Calculated properties

Q: What does an optimally tuned hybrid with spin-orbit coupling give for orthorhombic Li<sub>4</sub>CuGa<sub>2</sub>SbS<sub>8</sub> (space group Pmn2<sub>1</sub>)?
A: The calculated electronic band gap is 2.72 eV.

Task: estimate the HSE06 result for cubic Sr<sub>2</sub>In<sub>2</sub>S<sub>3</sub> (space group I2<sub>1</sub>3).
Answer: calculated electronic band gap 0.39 eV

Task: estimate the HSE06 result for triclinic Ca<sub>2</sub>Si<sub>3</sub>O<sub>8</sub> (space group P-1).
Answer: calculated electronic band gap 6.14 eV

Task: estimate the HSE06 result for Na14Cd3Sb4O20 (space group P-1).
Answer: calculated electronic band gap 3.20 eV

Task: estimate the G0W0 with spin-orbit coupling result for hexagonal LiGa<sub>2</sub>SbSe<sub>2</sub> (space group P6<sub>3</sub>mc).
Answer: calculated electronic band gap 2.16 eV

Task: estimate the HSE06 result for KMo2O4 (space group C2/c).
Answer: calculated electronic band gap 0.95 eV

Q: What does HSE06 give for rhombohedral Sr<sub>4</sub>PbO<sub>6</sub> (space group R-3c)?
A: The calculated electronic band gap is 3.45 eV.

Q: What does HSE06 give for Zn26SnTe27 (space group P3m1)?
A: The calculated electronic band gap is 1.28 eV.

Task: estimate the G0W0 with spin-orbit coupling result for orthorhombic GaOF (space group Pmmn).
Answer: calculated electronic band gap 5.76 eV

Task: estimate the HSE06 result for trigonal Mg<sub>2</sub>Al<sub>2</sub>S<sub>5</sub> (space group P-3m1).
Answer: calculated electronic band gap 2.94 eV

Task: estimate the HSE06 result for epsilon1-copper germanide.
Answer: calculated electronic band gap 0.00 eV

Q: What does r2SCANh give for BaSrLaAlSe5 (space group Fmmm)?
A: The calculated electronic band gap is 2.18 eV.

Q: What does G0W0 with spin-orbit coupling give for chalcopyrite Ga<sub>2</sub>SbAs?
A: The calculated electronic band gap is 0.93 eV.
In experiments on GaAs0.5Sb0.5 (alloy, F-43m), the band gap is 0.81 eV.

Task: estimate the HSEsol result for trigonal CaAl<sub>2</sub>C<sub>2</sub> (space group P-3m1).
Answer: calculated electronic band gap 1.55 eV

Q: What does HSE06 give for LaO(NO3) (space group Pcca)?
A: The calculated electronic band gap is 4.76 eV.

Task: estimate the r²SCAN result for orthorhombic CeSiO (space group Cmcm).
Answer: calculated electronic band gap 0.00 eV

Task: estimate the HSE06 result for monoclinic Lu<sub>2</sub>Zr<sub>2</sub>O<sub>7</sub> (space group C2/m).
Answer: calculated electronic band gap 5.82 eV

Q: What does r²SCAN give for tetragonal LiBaSr<sub>2</sub>CuSc<sub>2</sub>O<sub>5</sub>Te<sub>2</sub> (space group I-4m2)?
A: The calculated electronic band gap is 2.43 eV.

Q: What does HSE06 give for monoclinic Sr<sub>29</sub>La<sub>2</sub>O<sub>32</sub> (space group C2/m)?
A: The calculated electronic band gap is 4.55 eV.

Task: estimate the r²SCAN result for orthorhombic B<sub>4</sub>As<sub>3</sub>P (space group Pmn2<sub>1</sub>).
Answer: calculated electronic band gap 1.20 eV

Task: estimate the r²SCAN result for tetragonal Cr<sub>2</sub>SiB<sub>2</sub> (space group P-4m2).
Answer: calculated electronic band gap 0.00 eV

Task: estimate the r²SCAN result for SbClF2 (space group Ama2).
Answer: calculated electronic band gap 4.32 eV

Q: What does HSE06 give for trigonal LiCdAl<sub>3</sub>Si<sub>3</sub>O<sub>12</sub> (space group P-3)?
A: The calculated electronic band gap is 5.72 eV.

Task: estimate the HSE06 result for orthorhombic CuHgPS<sub>4</sub> (space group Pna2<sub>1</sub>).
Answer: calculated electronic band gap 2.18 eV

Q: What does DD-r2SCANH with spin-orbit coupling give for trigonal ScSbO<sub>3</sub> (space group P-31c)?
A: The calculated electronic band gap is 5.00 eV.

Task: estimate the TASK result for orthorhombic MgTa<sub>2</sub>O<sub>4</sub> (space group Pnnm).
Answer: calculated electronic band gap 2.14 eV

Q: What does HSE06 give for monoclinic LaMoN<sub>3</sub> (space group C2/c)?
A: The calculated electronic band gap is 3.09 eV.

Task: estimate the r²SCAN result for orthorhombic Sc<sub>2</sub>InO (space group Cmcm).
Answer: calculated electronic band gap 0.00 eV

Task: estimate the r²SCAN result for tetragonal Ti<sub>4</sub>Co<sub>9</sub>Al<sub>3</sub> (space group P4/mmm).
Answer: calculated electronic band gap 0.00 eV

Task: estimate the r2SCAN+rVV10 result for tetragonal Mo<sub>7</sub>Tc<sub>2</sub>Pb (space group P4/nmm).
Answer: calculated electronic band gap 0.00 eV

Task: estimate the HSE06 result for BaSrTe2 (space group R-3m).
Answer: calculated electronic band gap 2.32 eV

Q: What does HSE06 with spin-orbit coupling give for tetragonal AgCd<sub>2</sub>GaTe<sub>4</sub> (space group I-42m)?
A: The calculated electronic band gap is 1.15 eV.